Formula, Symmetry, Case, Functional, Density of states within about 0.4 eV of the Fermi level [states/eV per atom]
Y6P3TeS2, C2/m, -, optPBE-vdW, 0.349
VB4, C2/m, -, r2SCAN meta-GGA, 0.314
InB2N2P, P3m1, -, rVV10, 0.224
Ta2GeSi3, P4/nmm, on the lattice of W2GeSi3, r2SCAN meta-GGA, 0.254